Simulation summary

trigonal CaMn2Sb2 (P-3m1) was studied in r²SCAN+rVV10, where its constant-volume specific heat (Cv, 298 K) equals 0.304 kJ/(kg K).
Within r2SCAN meta-GGA, monoclinic BaSrBi2O6 (P21) is found to have a constant-volume specific heat (Cv, 298 K) of 0.295 kJ/(kg K).